First-principles data

crystal, symmetry, system, theory, remark, result
Al4IrEuSi2, "P4/mmm, #123", "(001)-oriented surface, terminated by half a layer of Eu over Si", DFT-r2SCAN, -, perpendicular relaxation of the outermost europium atoms away from the slab's central plane -0.29 Å
Rb5LiO2Te, P4/mmm, Rb on Li's site, r2SCAN+rVV10 with HSE06 band edges, -, number of unpaired spins in charge state +1 1; number of unpaired spins in charge state 0 0.00
CdTe, -, P on the Te site complexed with Na on the Cd site, DFT-HSE06, -, ε(-1/-2) − Ev 1.08 eV; Ec − ε(-1/-2) 0.43 eV
Cd2GeSiAs4, "I-4, #82", vacant Ge site, r2SCAN+rVV10 with HSE06 band edges, further charges may be stable, ε(+2/0) − Ev 0.13 eV; Ec − ε(+2/0) 0.88 eV; ε(0/-3) − Ev 0.92 eV; Ec − ε(0/-3) 0.09 eV